First-principles data

Task: estimate the r2SCAN+rVV10 result for Rb2HgAsBr6(110) (Fm-3m).
Answer: vacuum work function 5.0 eV